Computed values

According to r2SCAN+rVV10, ordered Mg₀.₂₅Hg₀.₂₅Cd₀.₅Te (I-4, No. 82) has a bulk modulus of 42 GPa.

At the DFT-r2SCAN level, ordered Sc₀.₂₅In₀.₇₅N (Cm, No. 8) shows a bulk modulus of 142 GPa.

According to DFT-r2SCAN, the barium zirconium ruthenium oxide Ba₂₄Zr₅RuO₃₆ (P-3, No. 147) has a bulk modulus of 84 GPa.

According to r2SCAN+rVV10, the scandium arsenide Sc₅As₃ (Pnma, No. 62) has a bulk modulus of 94 GPa.

According to r2SCAN+rVV10, Ca7Ga3N2 (Cmmm) has a bulk modulus of 51 GPa.

At the DFT-r2SCAN level, the europium titanium oxide Eu₂Ti₂O₇ (Fd-3m, No. 227) shows a bulk modulus of 191 GPa.

According to DFT-r2SCAN, CoPt3 (Pm-3m) has a bulk modulus of 244 GPa.

At the DFT-r2SCAN level, intermetallic W₃Cr (Fm-3m, No. 225) shows a bulk modulus of 295 GPa.

According to DFT-r2SCAN, Nb6RuZn (P4/mmm) has a bulk modulus of 186 GPa.

At the DFT-r2SCAN level, Sr3CaTi4O12 (Pm) shows a bulk modulus of 152 GPa.

At the DFT-r2SCAN level, Ta2Nb3 (Fmmm) shows a bulk modulus of 185 GPa.

At the DFT-r2SCAN level, NiAs-type zirconium monotelluride shows a bulk modulus of 99 GPa.

According to r2SCAN+rVV10, AgAsIn₂Te₂ (I-4m2, No. 119) has a bulk modulus of 49 GPa.

According to DFT-r2SCAN, Ba6Ge5N2 (Pmmn) has a bulk modulus of 39 GPa.

At the DFT-r2SCAN level, intermetallic Nb₄Ru (C2/m, No. 12) shows a bulk modulus of 202 GPa.

According to DFT-r2SCAN, the cerium iridium germanide CeIrGe (Pnma, No. 62) has a bulk modulus of 125 GPa.

According to DFT-r2SCAN, Ca2Pt2Si (Fdd2) has a bulk modulus of 85 GPa.

According to DFT-r2SCAN, huntite-type yttrium gallium borate has a bulk modulus of 196 GPa.

According to DFT-r2SCAN, intermetallic Ti₂Pd₃ (Cmcm, No. 63) has a bulk modulus of 171 GPa.

At the DFT-r2SCAN level, As₃CsHf₂O₁₂ (R-3c, No. 167) shows a bulk modulus of 94 GPa.

According to r2SCAN+rVV10, intermetallic Li₃BaAg (P6₃/mmc, No. 194) has a bulk modulus of 18 GPa.

According to DFT-r2SCAN, Hf15TiO32 (Cm) has a bulk modulus of 246 GPa.

According to DFT-r2SCAN, YAl3N4 (Cm) has a bulk modulus of 168 GPa.

According to DFT-r2SCAN, ZrTiN (Pmmn) has a bulk modulus of 162 GPa.

At the DFT-r2SCAN level, the titanium telluride Ti₅Te₈ (C2/m, No. 12) shows a bulk modulus of 47 GPa.

At the DFT-r2SCAN level, Pd2Te (Cmc21) shows a bulk modulus of 119 GPa.

According to r2SCAN+rVV10, Cu2CdSnTe2Se2 (C2) has a bulk modulus of 57 GPa.

At the DFT-r2SCAN level, intermetallic Ba₅Ag₆ (Cmmm, No. 65) shows a bulk modulus of 24 GPa.

At the DFT-r2SCAN level, CSiTiV (P-3m1, No. 164) shows a bulk modulus of 193 GPa.

At the DFT-r2SCAN level, the calcium palladium germanide Ca₂Pd₂Ge (Fdd2, No. 43) shows a bulk modulus of 66 GPa.

At the r2SCAN+rVV10 level, SrCuSn2 (Cmcm) shows a bulk modulus of 57 GPa.

At the r2SCAN+rVV10 level, AsSc₄Te₃ (P6₃/mmc, No. 194) shows a bulk modulus of 76 GPa.